DFT results

According to r2SCAN meta-GGA, MnPt2B (R3m) has a net magnetic moment of 0.0 μB per atom.
At the r2SCAN+rVV10 level, RuIrTaSe₆ (Cm) shows a net magnetic moment of 0.0 μB per atom.
At the r2SCAN meta-GGA level, HfNbFeC (I4mm) (remark: the magnetic order is undecided) shows a net magnetic moment of 0.2 μB per atom.
At the r2SCAN+rVV10 level, RuIrSe4 (P-3m1) shows a net magnetic moment of 0.0 μB per atom.